First-principles data

ordered Ba<sub>0.5</sub>Sr<sub>0.5</sub>Cl<sub>2</sub> (space group P4/mmm, #123) was studied in hybrid DFT (HSE06), where its E<sub>f</sub> equals -2.70 eV per atom.
Within hybrid DFT (HSE06), Cu<sub>3</sub>RhSc<sub>4</sub> (space group P4/mmm, #123) is found to have an average volume per atom of 17.2 Å³ per atom.